Simulation summary

HISS gives ReSnTeS2Se (space group Cm) ((010) biaxial strain, ε∥ = +3%, ε⊥ = 0) a D(E) averaged from about 0.4 eV below to about 0.4 eV above EF of 0.262 states/eV per atom.